DFT results

## α-cristobalite SiO2 (101) with silanol number α_OH = 4.9 nm⁻² (single silanols), O atom (in Cl2HfO; bonded to Hf; accepting an H bond from O) of the adsorbed product of the step O-HfCl3* + O → O-HfOCl2* + Cl (earlier: HfCl4 binds at O-H and loses Cl as HCl), coverage 0.61 per nm²
HSE06 ΔSCF on r2SCAN+rVV10 geometries results
remark: its lab check passed, but had no case like this; the product may have lower forms; less sure, as electrons probably drifted into a level that the hole pulls down; about the mean of a spin-split line
O 1s binding energy (referenced to the vacuum level of the adsorbate-free surface, calibrated to one measured line): 536.74 eV
oxygen 1s core-electron binding energy shift (ΔCEBE) from the same level in the substrate: -1.21 eV